Computed values

* KCuC2 [P4/mmm, #123]: DFT-PBEsol direction-averaged hole mass m_h (harmonic mean) 1.030 m_e
* MgSc2TaN4 [P2/m, #10], W(Ta), 1 of 4 replaced: DFT-HSE06 ΔE_sub 2.36 eV
* Ti2TaW2Mo4(001) surface [C2/m, #12], 13.4 Å thick film: DFT-HSE06 calculated band gap 0.00 eV
* Y2Ag2Ga3 [C2/m, #12]: DFT-r2SCAN K_0 85 GPa
* BaSrGa4O8 [Imm2, #44], V(O)^{×} (site 1 of 3), supercell of 28 atoms: GW (G0W0@r²SCAN) calculated width of the largest electronic gap close to E_F 4.875 eV, calculated energy separation between the highest filled and lowest empty states 4.875 eV
* Ba3Zn4Si4 [Immm, #71], Zn(i)^{×}, supercell of 33 atoms: DFT-PBEsol near-Fermi-level density of states (DOS, window half-width ≈ 0.4 eV) 0.326 states/eV per atom
* monoclinic Nb6C5 [C2/m, #12], Ag(Nb) (site 2 of 2), 1 of 18 replaced: DFT-r2SCAN ΔE_sub 4.57 eV
* CdZn6S7 [C2, #5], V(Zn)^{×} (site 3 of 3), supercell of 28 atoms: DFT-r2SCAN (remark: doubtful: the moment doesn't fit the electron count, so bands are partly filled on this k-mesh) net spin magnetization integrated over the cell 1.355 Bohr magnetons, maximum site-projected spin moment 0.204 Bohr magnetons
* zircon gadolinium orthovanadate, Ir(V), 1 of 6 replaced: HISS calculated energy separation between the highest filled and lowest empty states 2.771 eV, net spin magnetization integrated over the cell 42 Bohr magnetons, maximum site-projected spin moment 6.942 Bohr magnetons
* SbAsTe3 [Pnma, #62], two-dimensional crystal, 2L: r²SCAN+D3(BJ)-ATM conduction band minimum below the vacuum level 4.12 eV
* Ge2SSe [Pmc21, #26], two-dimensional crystal, 3L: PBE0@PBE (remark: doubtful) conduction band minimum below the vacuum level 2.96 eV
* zinc-blende AlAs [F-43m], Fe substituting for Al, 1 in 27: r²SCAN+rVV10 net spin magnetization integrated over the cell 5 Bohr magnetons, maximum site-projected spin moment 3.560 Bohr magnetons